DFT results

We ran r²SCAN on Pb substituting for Al in Rh3Al (space group I4/mmm) (1 in 8) and found that its average DOS within approximately ±0.4 eV of the Fermi level is 0.848 states/eV per atom. When a Sb-on-Ge substitution (SbGe) (next to 4 Sn) in SnGe2 (space group I-4m2) (sublattice concentration 1/20) is calculated with HSE, the average DOS within approximately ±0.4 eV of the Fermi level is 0.146 states/eV per atom. When a neutral La vacancy defect (VLa) (9-fold site) in La8Ge5Te (space group I-4) (cell size N_atoms = 28) is calculated with WC, the average DOS within approximately ±0.4 eV of the Fermi level is 0.630 states/eV per atom. When Y3PtNi8 (space group Cm) is calculated with MS1, the average DOS within approximately ±0.4 eV of the Fermi level is 0.882 states/eV per atom. We ran r²SCAN on In substituting for Si (5-fold site) in La2Pt4CuSi3 (space group C222) (1 in 9) and found that its average DOS within approximately ±0.4 eV of the Fermi level is 0.463 states/eV per atom. We ran DFT-LDA on a neutral Al vacancy in YAu2GaAl (space group P4/nmm) (30-atom cell) and found that its average DOS within approximately ±0.4 eV of the Fermi level is 0.513 states/eV per atom. When a neutral Sn vacancy defect (VSn) (site 3 of 6) in CoAu2Cu3Sn6 (space group P3m1) (cell size N_atoms = 36) is calculated with DFT-LDA, the average DOS within approximately ±0.4 eV of the Fermi level is 0.469 states/eV per atom. We ran r²SCAN on Ta2Mo5 (space group R-3m) and found that its average DOS within approximately ±0.4 eV of the Fermi level is 0.461 states/eV per atom. When VNi3 (space group P63/mmc) is calculated with HSEsol, the average DOS within approximately ±0.4 eV of the Fermi level is 0.453 states/eV per atom, the Hill shear modulus is 112.3 GPa, the Hill Young's modulus E_H is 294.5 GPa, the single-crystal elastic constant C11 is 458.5 GPa, the single-crystal elastic constant C12 is 185.8 GPa and the single-crystal elastic constant C13 is 150.5 GPa. We ran HSE on a neutral Hf vacancy defect (VHf) in HfZr2TiN4 (space group C2/m) (cell size N_atoms = 32) and found that its average DOS within approximately ±0.4 eV of the Fermi level is 0.210 states/eV per atom. When Nb2WS5Se (space group Cm) is calculated with r²SCAN, the average DOS within approximately ±0.4 eV of the Fermi level is 0.574 states/eV per atom. We ran v2-sregTM on a C-on-N substitution (CN) (site 1 of 8) in W5Cr3N8 (space group P3m1) (12.5% C-doped) and found that its average DOS within approximately ±0.4 eV of the Fermi level is 0.474 states/eV per atom, its degree of spin polarisation around E_F is 13.56 %, its total spin moment per cell is 5.374 μB and its maximum spin magnetic moment on a single atom is 1.886 μB. We ran r2SCAN+rVV10 on an Al-on-Pt substitution (AlPt) (next to 11 Cu and 1 Pt) in Pt3Cu8 (space group C2/m) (sublattice concentration 1/9) and found that its average DOS within approximately ±0.4 eV of the Fermi level is 0.332 states/eV per atom. We ran r²SCAN on Ta3W3C2N4 (space group P3m1) and found that its average DOS within approximately ±0.4 eV of the Fermi level is 0.170 states/eV per atom. We ran TM on Hf2Zr4Si3 (space group Amm2) and found that its average DOS within approximately ±0.4 eV of the Fermi level is 0.665 states/eV per atom and its Hf2Si–Zr2Si mixing energy (P-62m endmembers as reference) is -26.82 meV atom⁻¹. When NbMo5PtAg (space group Pmm2) is calculated with r²SCAN, the average DOS within approximately ±0.4 eV of the Fermi level is 0.965 states/eV per atom. We ran WC on Hf2InN (space group R-3m) and found that its average DOS within approximately ±0.4 eV of the Fermi level is 0.370 states/eV per atom. When As substituting for Se (site 2 of 2) in NbSe2 (space group Cm) (1 in 24) is calculated with rVV10 (remark: doubtful: the cells may differ in a second way, such as a distortion that only some of them made, so their differences needn't come from the stated change), the average DOS within approximately ±0.4 eV of the Fermi level is 0.714 states/eV per atom. We ran r2SCAN+rVV10 on CaMn4Al8 (space group I4/mmm) (remark: not the ground state; doubtful) and found that its average DOS within approximately ±0.4 eV of the Fermi level is 0.646 states/eV per atom. When Zn2GePbAs4 (space group Fmm2) is calculated with v2-sregTM, the average DOS within approximately ±0.4 eV of the Fermi level is 0.109 states/eV per atom. We ran r²SCAN on a neutral La vacancy in La2RuPt3As4 (space group P-4m2) (30-atom cell) and found that its average DOS within approximately ±0.4 eV of the Fermi level is 0.549 states/eV per atom. When Ca6Mg3Cu10Au2Ga9 (space group P2) (dopants far apart) is calculated with vdW-DF2, the average DOS within approximately ±0.4 eV of the Fermi level is 0.473 states/eV per atom. When CaNb11Au4 (space group C2) (intermediate pair configuration) is calculated with r²SCAN, the average DOS within approximately ±0.4 eV of the Fermi level is 0.956 states/eV per atom and the E(pair) − E(isolated defects) is -0.114 eV. When a neutral Ge vacancy in ThPt4Ge12 (space group Im-3) (34-atom cell) is calculated with r²SCAN, the average DOS within approximately ±0.4 eV of the Fermi level is 0.377 states/eV per atom. When an Al-on-Ti substitution (AlTi) in TiSi2 (space group P3212) (sublattice concentration 1/9) is calculated with r²SCAN (remark: doubtful: the average over energy may be far from the value at the Fermi level itself, and can even change the other way), the average DOS within approximately ±0.4 eV of the Fermi level is 0.372 states/eV per atom. When a Na-on-Ca substitution (NaCa) (site 1 of 2) in Ca3MnN4 (space group Pmn21) (sublattice concentration 1/12) is calculated with HSE, the average DOS within approximately ±0.4 eV of the Fermi level is 0.003 states/eV per atom, the total spin moment per cell is 3 μB and the maximum spin magnetic moment on a single atom is 0.988 μB. When a neutral Cr vacancy defect (VCr) (6-fold site) in Cr3GaC2 (space group P63/mmc) (cell size N_atoms = 48) is calculated with BEEF-vdW, the average DOS within approximately ±0.4 eV of the Fermi level is 0.805 states/eV per atom, the degree of spin polarisation around E_F is 30.01 %, the total spin moment per cell is 25.98 μB and the maximum spin magnetic moment on a single atom is 1.658 μB. We ran r²SCAN on Si substituting for Fe in bcc Fe (space group Im-3m) (1 in 32) and found that its average DOS within approximately ±0.4 eV of the Fermi level is 0.702 states/eV per atom, its degree of spin polarisation around E_F is -53.39 %, its total spin moment per cell is 80.14 μB and its maximum spin magnetic moment on a single atom is 2.793 μB. When a Zn-on-Ni substitution (ZnNi) in PtNiCu2 (space group I4/mmm) (sublattice concentration 1/8) is calculated with HSE, the average DOS within approximately ±0.4 eV of the Fermi level is 0.458 states/eV per atom. We ran r2SCAN+SOC on a neutral Sn-on-Pd antisite in Pd4Zn2GaSn (space group P4/mmm) (32-atom cell) and found that its average DOS within approximately ±0.4 eV of the Fermi level is 0.319 states/eV per atom. We ran LDA (VWN) on a Cl-on-C substitution (ClC) in Hf4GaGeC2 (space group P-6m2) (sublattice concentration 1/8) and found that its average DOS within approximately ±0.4 eV of the Fermi level is 0.361 states/eV per atom. We ran DFT-LDA on MgZr3N (space group Pmmm) and found that its average DOS within approximately ±0.4 eV of the Fermi level is 0.649 states/eV per atom.